Calculated properties

## Ti bulk diffusion in W (bcc)
RPBE results
remark: the same calculation in r2SCAN missed its lab check
activation energy of diffusion, Ea, with any defect formation energy included: 4.98 eV

## stepped Si(001)-(2×1) with nonrebonded SB steps, H-terminated except at the reaction site, reaction SiHCl3(g) → SiHCl2* + Cl* (dissociative adsorption) at two neighbouring atoms of a step's edge (bare Si and bare Si), 4.73 nm² cell
r2SCAN+rVV10 results
TS distance between the two Si atoms that become bonded: 2.46 Å
TS distance between the Cl and Si atoms that become bonded: 3.60 Å
transition-state interatomic distance of the Si–Cl bond broken in the reaction: 2.19 Å
νi(TS), lower bound: 19 1/cm

## anatase-phase TiO2, (100) film at +2% biaxial strain, space group Imma, the ideal anatase cell's axes, single domain at 0 K and fixed strain
r2SCAN+rVV10 with PBEsol's Born charges and ε∞ results
remark: this method missed its lab check
large-signal out-of-plane permittivity over ±1 MV/cm: 48.7
field-induced polarization perpendicular to the film at 1 MV/cm: 4.22 μC/cm²
electrostatic energy density stored at 1 MV/cm along the film normal: 2.11 J/cm³

## monoclinic gallium oxide, Pt_Ga center, octahedral Ga site, charge +1
HSE results
Pt self-force constant along the softest principal axis: 42.9 eV/Å²
on-site force constant of Pt along the intermediate principal axis: 50.8 eV/Å²
Pt self-force constant along the stiffest principal axis: 54.0 eV/Å²

## H at an interstitial site in amorphous In-Ga-Zn oxide (In:Ga:Zn = 5:1:6 at. ratio), 162-atom sample no. 2, Fermi level at the conduction band minimum, against ½H2
HSE06 (relaxed in HSE06) results
remark: a learned potential made the glass; the activation energy is too high, to judge by measurements
formation energy of the most stable site plus percolation barrier for migration, charge +1: -0.04 eV

## gas-phase dissociative ionization e⁻ + CH2=C=O → CO + CH2⁺ + 2 e⁻, parent molecule: ketene
CCSD(T)//ωB97X-D3(BJ) results
reaction threshold energy from thermochemistry at 0 K: 13.60 eV

## orthorhombic Hf0.5Zr0.5O2 slab between the (111) surfaces of two TiN electrodes, with a further 5.6 O atoms per square nanometre, N atom (bonded to 5 Ti at 2.00 to 2.15 Å; 2.1 Å from the defect's centre; 1.1 Å into the electrode from the electrode's outer plane that the polarization points towards) (the higher in binding energy of 2 such) at a Ti vacancy (in the electrode's outer plane that the polarization points towards) in a stack
r2SCAN ΔSCF results
remark: atoms' shifts narrowly missed their lab check; one small model of the interface; the oxide has a head-to-head domain wall
N 1s XPS peak position in binding energy (EF = 0, calibrated to one measured peak): 396.95 eV
N 1s core-level shift (CLS) referenced to the mean binding energy within the electrode in the absence of the defect: -0.02 eV

## amorphous Ga-Zn-O with Ga:Zn = 5:1, Ga atom (bonded to 4 O; 3.42 Å from the defect) at an O vacancy holding two H (charge +2; as one H on metal and a hydroxyl; the missing O was bonded to 3 Ga; nearest metals Ga at 1.8 Å, Ga at 1.9 Å, Ga at 2.2 Å, Ga at 3.4 Å and Ga at 3.7 Å)
HSE06 on r2SCAN geometries results
remark: such values missed their lab check; a learned potential made the glass
gallium-71 quadrupolar coupling C_Q: 26.7 MHz

## diamond (carbon), Si_i center, neutral, 2 unpaired electrons
HSE06 (partly with r2SCAN force constants) + T-matrix and Boltzmann transport results
remark: the same calculation in r2SCAN missed its lab check; leaves out scattering by the defect's spin or reorientation; from a small supercell, whose images affect the defect strongly
critical defect concentration for a 10% drop in κL at 300 K: 1.1e+18 per cm³
critical defect concentration for a 50% drop in κL at 300 K: 1.6e+19 per cm³

## the gas-phase ion-pair formation e⁻ + SiH(NHtBu) → SiH⁻ + NHtBu⁺ (rearranged) + e⁻
ωB97M-V//ωB97X-D3(BJ) results
remark: not checked against measurements
reaction threshold energy from thermochemistry at 0 K: 8.16 eV

## amorphous Si3N4 with 4.3 NH2 and 4.3 NH per nm², HfCl4 adsorbed on a full inhibitor layer of methanesulfonic acid (bound by MeSO3H + NH2* → CH3SO3* + NH3; 3.4 per nm²), less one molecule per cell,, 1.16 nm² cell
transition-state theory on r2SCAN+rVV10 results
remark: not checked against measurements; a better pose may have been missed; one patch of a glass that a learned potential made; the slab has a lower form; with estimated vibrations
activation energy of non-dissociative desorption at 250 °C (Arrhenius): 1.24 eV
base-10 logarithm of the Arrhenius A factor for non-dissociative desorption in s⁻¹ at 250 °C: 18.2
common logarithm of k_des in s⁻¹ for the molecularly adsorbed species leaving intact at 150 °C: 3.4
common logarithm of k_des in s⁻¹ for the molecularly adsorbed species leaving intact at 250 °C: 6.2
common logarithm of k_des in s⁻¹ for the molecularly adsorbed species leaving intact at 350 °C: 8.1

## adsorbed CoH(PF3)2 on Co/Si-terminated CoSi(100)
optB88-vdW//rev-vdW-DF2 results
remark: the same calculation in rev-vdW-DF2 missed its lab check
formation energy relative to Co(s), HF(g), PH3(g) and H2(g): -6.05 eV